formula  case  functional  remark  mean cation Bader charge q_Bader in cation plane 13 [e]  mean cation Bader charge q_Bader in cation plane 14 [e]  mean cation Bader charge q_Bader in cation plane 15 [e]  mean cation Bader charge q_Bader in cation plane 16 [e]  mean cation Bader charge q_Bader in cation plane 17 [e]
tetragonal-phase (P4mm) PbTiO3(001) with RuO2-terminated SrRuO3(001) top and bottom contacts shorted together  ferroelectric thickness 17 cation layers, PbO terminal planes, -1% strain along both in-plane axes, cubic perovskite SrRuO3 contacts strained to match the film, abrupt interfaces, one domain, first layer next to the electrode that P points away from  r2SCAN+rVV10  not checked against measurements  1.43  2.30  1.43  2.29  1.42